| Formula | System | Method | Remark | Result |
|---|---|---|---|---|
| aqueous-phase scission of the Si–Si bond in SiH₃-SiH₃ (a molecular model of silicon) by HF | no additional explicit waters, 1 M etchant, direct pathway without adduct formation | LC-ωPBE-D3(BJ)/SMD//B3LYP-D4 | this method missed its lab check | ΔGRC relative to isolated reactants (T = 25 °C) 17.7 kJ/mol; TS Gibbs energy relative to the separated reactants at 25 °C (Si-F formation, Si-Si rupture, H transfer) 189.6 kJ/mol; product-complex free energy at 25 °C, referenced to the free reactants -79.1 kJ/mol |
| Sn(OH)₃–OGa(OH)₂(H₂O) cluster model of an oxide of In, Ga, Zn or Sn (cf. IGZO, ITO) with its Sn–O bond cleaved by HF₂⁻ in aqueous solution | 3 additional explicit H₂O, etchant at 1 mol L⁻¹, path starting with binding of the new group at the metal center | ωB97M-V/C-PCM//B3LYP-D4 | this method missed its lab check; includes the metal's uptake of water; the metal may hold too few waters; forms with a further bridge, which can be much lower, were left out | ΔGRC relative to isolated reactants (T = 25 °C) -81.4 kJ/mol; G_rel of the Sn–F bond-forming, H-transfer transition state TS1 (25 °C, zero at separated reactants) -42.3 kJ/mol; ΔG_TS2 relative to the free reactants (Sn-O breaking, T = 25 °C) -66.2 kJ/mol |
| H₃PO₄-assisted hydrolysis of the Si–O bond in the SiO₂ cluster model SiF₃-OSi(OSiH₃)₃ in aqueous solution | 3 additional explicit water molecules, 1 M etchant, associative mechanism | ωB97M-V/SMD//B3LYP-D4 | this method missed its lab check | ΔGRC relative to isolated reactants (T = 25 °C) 18.3 kJ/mol; Gibbs energy change from the separated reactants to the first intermediate (adduct) at 25 °C 4.3 kJ/mol; relative Gibbs energy of TS2 (hydrogen transfer, 25 °C, separated reactants as zero) 16.1 kJ/mol; relative free energy at 25 °C of the adduct formed as the second intermediate, with the sum of the isolated reactants set to zero 0.5 kJ/mol; Gibbs free energy of the fourth transition state (Si-O bond cleavage) relative to the separated reactants at 25 °C 31.2 kJ/mol; product-complex free energy at 25 °C, referenced to the free reactants 28.6 kJ/mol |
| aqueous oxidation of the Si-H bond of Si(GeH₃)₃-H (a SiGe cluster model) by H₂O₂ with HF | 1 mol dm⁻³ preassociated etchant, 3 further water molecules treated explicitly, oxidation in one elementary step | ωB97M-V/SMD//B3LYP-D4 | this method missed its lab check | ΔGRC relative to isolated reactants (T = 25 °C) 21.1 kJ/mol; Gibbs free energy of activation relative to the separated reactants at 25 °C (Si–O and H–O forming, Si–H and O–O breaking, 4 H transferred) 145.1 kJ/mol; product-complex free energy at 25 °C, referenced to the free reactants -385.5 kJ/mol |
| F⁻ attack on a Si(OH)₃-Ge(SiH₃)₃ cluster representing SiGe with Si–Ge bond rupture in aqueous medium | 3 additional explicit water molecules, 1 M etchant, associative mechanism | r2SCAN-D4/SMD//B3LYP-D4 | this method missed its lab check | ΔGRC relative to isolated reactants (T = 25 °C) 4.7 kJ/mol; Gibbs energy of activation Δ‡G for TS1 measured from the isolated reactants (formation of the Si-F bond, 25 °C) 36.1 kJ/mol; Gibbs energy change from the separated reactants to the first intermediate (adduct) at 25 °C 18.7 kJ/mol; ΔG_TS2 relative to the free reactants (Si-Ge breaking, T = 25 °C) 15.7 kJ/mol; free energy of intermediate 2, with the bond cleaved and a new group on the centre, relative to the isolated reactants at 25 °C -33.2 kJ/mol; ΔG‡ for H transfer via TS3 measured from the separated reactants at 25 °C -16.3 kJ/mol |
| H₃O⁺-mediated hydrolysis of the Si–C bond of the SiC or SiCO model cluster SiF₃-CH₂Si(OH)₃ in water | 3 additional explicit water molecules, 1 M etchant, associative mechanism | r2SCAN-D4/SMD//B3LYP-D4 | this method missed its lab check; probably too high, as the hydronium must stay beside the bond | ΔGRC relative to isolated reactants (T = 25 °C) 26.4 kJ/mol; G_rel of the Si–O bond-forming, H-transfer transition state TS1 (25 °C, zero at separated reactants) 101.7 kJ/mol; free energy of the adduct intermediate relative to the isolated reactants at 25 °C 66.7 kJ/mol; ΔG(isolated reactants → transition state 2) for Si–C cleavage accompanied by H transfer at 25 °C 163.6 kJ/mol; product-complex free energy at 25 °C, referenced to the free reactants -48.0 kJ/mol |
| Si-C bond rupture in the Si(OH)₃-C₆H₅ model cluster by acid hydrolysis with H₃O⁺(aq), representing a pristine or plasma-processed low-k film | 1 M etchant, +3 explicit H2O, direct reaction, no adduct formed | LC-ωPBE-D3(BJ)/SMD//B3LYP-D4 | this method missed its lab check; probably too high, as the hydronium must stay beside the bond | ΔGRC relative to isolated reactants (T = 25 °C) 22.6 kJ/mol; Gibbs energy at 25 °C of the hydrogen-transfer transition state TS1 with respect to the infinitely separated reactants 134.1 kJ/mol; free energy ΔG_int at 25 °C of the reaction intermediate prior to bond scission relative to the free reactants 91.1 kJ/mol; Gibbs energy of the second transition state relative to the separated reactants (Si-O forms and Si-C breaks, 25 °C) 113.4 kJ/mol; product-complex free energy at 25 °C, referenced to the free reactants -57.2 kJ/mol |
| reaction of SiH(OH)₂-SiH₃ (a silicon cluster model) with H₃O⁺ in water that hydrolyzes the Si–Si bond | 1 M etchant, +3 explicit H2O, direct reaction, no adduct formed | PBE0-D3(BJ)/SMD//B3LYP-D4 | this method missed its lab check; probably too high, as the hydronium must stay beside the bond | ΔGRC relative to isolated reactants (T = 25 °C) 22.7 kJ/mol; transition-state free energy relative to infinitely separated reactants at 25 °C (Si–O bond forms as Si–Si bond breaks, with 3 H transfers) 139.5 kJ/mol; product-complex free energy at 25 °C, referenced to the free reactants -58.7 kJ/mol |
| aqueous cleavage of the Si-H bond of Si-H at a corner of a ten-atom cage cut from silicon and capped with H, as on a (111) face (a cluster model of silicon) by F⁻ with NH4⁺ | 3 extra explicit H2O, [preassociated etchant] = 1 M, associative mechanism | r2SCAN-D4/SMD//B3LYP-D4 | this method missed its lab check | ΔGRC relative to isolated reactants (T = 25 °C) 30.2 kJ/mol; free energy of the adduct intermediate relative to the isolated reactants at 25 °C 60.5 kJ/mol; Gibbs free energy of TS2 (Si–H bond cleavage with H transfer) relative to the separated reactants at 25 °C 119.3 kJ/mol; product-complex free energy at 25 °C, referenced to the free reactants -1.7 kJ/mol |
| Cd(OH)(H₂O)₂–TeH + H₃O⁺(aq) (Cd–Te acid hydrolysis, CdTe cluster model) | 3 additional explicit water molecules, 1 M etchant, hydrolysis | LC-ωPBE-D3(BJ)/SMD//B3LYP-D4 | this method missed its lab check; a structure keeps a stray imaginary mode; includes the metal's uptake of water; the metal may hold too few waters | ΔGRC relative to isolated reactants (T = 25 °C) -41.7 kJ/mol; free energy of activation (ΔG‡) measured from the separate reactants for replacing the Cd-Te bond with Cd-O at 25 °C 7.7 kJ/mol; product-complex free energy at 25 °C, referenced to the free reactants -8.5 kJ/mol |
| Si–N bond cleavage by aqueous HF₂⁻ in the silicon nitride cluster model Si(NH₂)₃-NH₂ | 2 additional explicit water molecules, 1 M etchant, associative mechanism | LC-ωPBE-D3(BJ)/SMD//B3LYP-D4 | this method missed its lab check | ΔGRC relative to isolated reactants (T = 25 °C) 21.1 kJ/mol; Gibbs energy of activation Δ‡G for TS1 measured from the isolated reactants (formation of the Si-F bond, 25 °C) 43.2 kJ/mol; Gibbs energy change from the separated reactants to the first intermediate (adduct) at 25 °C -18.3 kJ/mol; relative free energy at 25 °C of the adduct formed as the second intermediate, with the sum of the isolated reactants set to zero -17.6 kJ/mol; ΔG_TS2 relative to the free reactants (Si-N breaking, T = 25 °C) 11.8 kJ/mol; product-complex free energy at 25 °C, referenced to the free reactants -56.0 kJ/mol |
| wet-etch reaction in which liquid water breaks the Si-Si bond of silicon modeled as a Si(SiH₃)F₂-SiH₃ cluster | associative mechanism, in pure water, 2 extra water molecules treated explicitly | r2SCAN-D4/SMD//B3LYP-D4 | this method missed its lab check | ΔGRC relative to isolated reactants (T = 25 °C) 19.9 kJ/mol; G_rel of the Si–O bond-forming, H-transfer transition state TS1 (25 °C, zero at separated reactants) 52.0 kJ/mol; free energy of the adduct intermediate relative to the isolated reactants at 25 °C 25.4 kJ/mol; Gibbs free energy change from the separate reactants to transition state 2 (Si–Si bond rupture with 2 H transfers) at 25 °C 85.4 kJ/mol; product-complex free energy at 25 °C, referenced to the free reactants -102.8 kJ/mol |
| aqueous cleavage of the B-O bond of B(OH)F-OSi(OH)3 (a cluster model of borosilicate glass) by F⁻ with NH4⁺ | 3 extra explicit H2O, [preassociated etchant] = 1 M, associative mechanism | LC-ωPBE-D3(BJ)/SMD//B3LYP-D4 | this method missed its lab check | ΔGRC relative to isolated reactants (T = 25 °C) 12.8 kJ/mol; Gibbs energy change from the separated reactants to the first intermediate (adduct) at 25 °C -26.6 kJ/mol; relative free energy at 25 °C of the adduct formed as the second intermediate, with the sum of the isolated reactants set to zero 31.4 kJ/mol; product-complex free energy at 25 °C, referenced to the free reactants -20.2 kJ/mol |
| the aqueous cleavage of the Si-O bond of Si(OH)F2-OSi(OH)3 (a cluster model of SiO2) by H2F3⁻ | 3 further explicit waters, etchant at 1 mol/L, associative path | ωB97M-V/C-PCM//B3LYP-D4 | this method missed its lab check | ΔGRC relative to isolated reactants (T = 25 °C) 0.0 kJ/mol; Gibbs energy of activation Δ‡G for TS1 measured from the isolated reactants (formation of the Si-F bond, 25 °C) 25.2 kJ/mol; Gibbs energy change from the separated reactants to the first intermediate (adduct) at 25 °C 3.1 kJ/mol; relative Gibbs energy of TS2 (hydrogen transfer, 25 °C, separated reactants as zero) 8.8 kJ/mol; relative free energy at 25 °C of the adduct formed as the second intermediate, with the sum of the isolated reactants set to zero -6.6 kJ/mol; free energy of the third transition state (Si–F bond forming, hydrogen transfer) with respect to the isolated reactants at 25 °C 24.3 kJ/mol |
| the aqueous cleavage of the Si-Ge bond of SiH(OH)2-GeH3 (a cluster model of SiGe) by acid hydrolysis with H3O⁺ | 3 further explicit waters, etchant at 1 mol/L, direct path with no adduct | LC-ωPBE-D3(BJ)/SMD//B3LYP-D4 | this method missed its lab check; probably too high, as the hydronium must stay beside the bond | ΔGRC relative to isolated reactants (T = 25 °C) 32.3 kJ/mol; ΔG_TS1 vs. isolated reactants (Si-O forms, Si-Ge breaks, H transfer, 25 °C) 139.6 kJ/mol; relative free energy of the post-cleavage intermediate carrying a new group on its center (25 °C, sum of isolated reactants set to zero) 116.8 kJ/mol; Gibbs energy ΔG at 25 °C of transition state 2 (2 hydrogen transfers) referenced to infinitely separated reactants 111.8 kJ/mol; product-complex free energy at 25 °C, referenced to the free reactants -46.2 kJ/mol |
| Si-Si scission by HF₂⁻(aq) (Si model cluster: Si(OH)₃-SiH₂SiH₃) | 3 additional explicit water molecules, 1 M etchant, associative mechanism | ωB97M-V/C-PCM//B3LYP-D4 | this method missed its lab check | ΔGRC relative to isolated reactants (T = 25 °C) 6.9 kJ/mol; Gibbs energy of activation Δ‡G for TS1 measured from the isolated reactants (formation of the Si-F bond, 25 °C) 47.5 kJ/mol; free energy of the adduct intermediate relative to the isolated reactants at 25 °C 23.7 kJ/mol; free energy of the second transition state (Si–Si bond breaking with hydrogen transfer) with respect to the isolated reactants at 25 °C 42.3 kJ/mol; product-complex free energy at 25 °C, referenced to the free reactants -111.1 kJ/mol |
| aqueous cleavage of the Ge-F bond of Ge(OH)3-F by F⁻ | 3 additional explicit water molecules, 1 M etchant, associative mechanism | LC-ωPBE-D3(BJ)/SMD//B3LYP-D4 | this method missed its lab check | ΔGRC relative to isolated reactants (T = 25 °C) 12.3 kJ/mol; Gibbs energy of activation Δ‡G for TS1 measured from the isolated reactants (formation of the Ge-F bond, 25 °C) 28.1 kJ/mol; free energy of the adduct intermediate relative to the isolated reactants at 25 °C -9.1 kJ/mol; ΔG_TS2 relative to the free reactants (Ge-F breaking, T = 25 °C) 25.3 kJ/mol; product-complex free energy at 25 °C, referenced to the free reactants 13.2 kJ/mol |
| OH⁻-induced splitting of InF₂(H₂O)-NHIn(OH)₂(H₂O) (InN model cluster) at its In–N bond under aqueous conditions | 3 additional explicit water molecules, 1 M etchant, hydrolysis | ωB97M-V/C-PCM//B3LYP-D4 | this method missed its lab check; includes the metal's uptake of water; the metal may hold too few waters; forms with a further bridge, which can be much lower, were left out | ΔGRC relative to isolated reactants (T = 25 °C) -105.6 kJ/mol; transition-state Gibbs energy with respect to the separated reactants (In–N scission, 25 °C) -52.1 kJ/mol; product-complex free energy at 25 °C, referenced to the free reactants -120.9 kJ/mol |
| the aqueous cleavage of the Si-O bond of Si(OSiH3)(OH)2-OSiH3 (a cluster model of SiO2) by acid hydrolysis with H3O⁺ | no further explicit waters, etchant at 1 mol/L, associative path | LC-ωPBE-D3(BJ)/SMD//B3LYP-D4 | this method missed its lab check; with so few waters the separated reactants lie too high, so the etchant seems too reactive | ΔGRC relative to isolated reactants (T = 25 °C) -3.1 kJ/mol; Gibbs energy of activation Δ‡G for TS1 measured from the isolated reactants (formation of the Si-O bond, 25 °C) 77.5 kJ/mol; free energy of the adduct intermediate relative to the isolated reactants at 25 °C 51.1 kJ/mol; ΔG_TS2 relative to the free reactants (Si-O breaking, T = 25 °C) 65.9 kJ/mol; product-complex free energy at 25 °C, referenced to the free reactants 34.0 kJ/mol |
| aqueous oxidation of the Si-Si bond of Si(NH2)3-SiH3 (a cluster model of silicon-rich nitride) by H2O2 | 3 additional explicit water molecules, 1 M etchant, stepwise oxidation | ωB97M-V/SMD//B3LYP-D4 | this method missed its lab check | ΔGRC relative to isolated reactants (T = 25 °C) 15.0 kJ/mol; Gibbs energy of activation Δ‡G for TS1 measured from the isolated reactants (formation of the Si-O bond, 25 °C) 48.1 kJ/mol; free energy of the adduct intermediate relative to the isolated reactants at 25 °C -9.4 kJ/mol; G(TS2) − G(separated reactants) at 25 °C (TS2: Si–O formation, Si–Si and O–O cleavage) 36.8 kJ/mol; product-complex free energy at 25 °C, referenced to the free reactants -579.4 kJ/mol |